First-principles data

compound, system, functional, remark, "F 1s binding energy (referenced to the vacuum level of the adsorbate-free surface, calibrated to one measured line) [eV]"
pristine (001) facet of m-HfO₂, "F atom (bonded to S; one of 5 alike) of intact adsorbed SF6, surface coverage 0.95 nm⁻²", PBEsol ΔSCF on r2SCAN+rVV10 geometries, "its lab check passed, but had no case like this; the surface is metastable, as it has a lower form; less sure, as electrons probably drifted into a level that the hole pulls down", 694.41